Calculated properties

When Mo1 Zn3 (Pmm2, no. 25) is calculated with vdW-DF-cx, the density of states within about 0.2 eV of the Fermi level is 0.383 states/eV per atom and the mean Fermi velocity is 4.315 10⁵ m/s.
We ran DFT (LDA) on In4 N3 P1 (Pm, no. 6) (remark: doubtful: it includes the strain energy of another functional's geometry) and found that its formation energy is -0.18 eV/atom.
We ran DFT (r2SCAN) on Ni4Mg3In5 (P-43m) (on the lattice of Pt4Mg3In5) and found that its lowest optical phonon at the zone centre (negative if imaginary) is 67.98 cm⁻¹.
We ran hybrid DFT (HSE06) on ZnHgTe2 (P-4m2) and found that its calculated band gap is 0.94 eV.
We ran DFT (PBEsol) on Al1 Ga2 N1 P2 (Imm2, no. 44) and found that its electron effective mass is 0.38 m_e.
When Au1 Ga2 La3 (P4/mmm, no. 123) (-0.75% isotropic strain within the (001) plane) is calculated with DFT (r2SCAN), the volume is 26.7 Å³/atom.
Measurements on CuAlS2 (chalcopyrite, I-42d) at ambient pressure find a band gap of 3.5 eV (298 K). We ran AM05 on CuAlS2 (P-4m2) (at 3 GPa) and found that its calculated smallest direct gap is 1.827 eV.
We ran SevenNet-l3i5 (machine-learned potential) on C1 Ti2 Zr1 (Cmmm, no. 65) and found that its bulk modulus is 92 GPa.